{"compound": "wurtzite GaN", "space_group": "P63mc", "system": "Ge on Ga's site next to a vacancy of Ga, charge 0, spin 1, about C1 symmetry", "method": "r²SCAN on HSE06 geometries", "net spin on all the Ga atoms [electrons]": -0.04, "net spin on all the Ge atoms [electrons]": 0.00, "net spin on all the N atoms [electrons]": 2.04}
{"compound": "InGaZnO4", "space_group": "P2/m", "system": "vacancy of O next to a vacancy of Zn, Ga and Zn ordered in rows, charge +1, spin 1/2, on the O site with 2 Ga and 2 Zn at a mean 1.99 Å, about C1 symmetry", "method": "PBEsol on HSE06 geometries", "net spin on all the Ga atoms [electrons]": -0.01, "net spin on all the In atoms [electrons]": -0.01, "net spin on all the O atoms [electrons]": 0.97, "net spin on all the Zn atoms [electrons]": 0.05}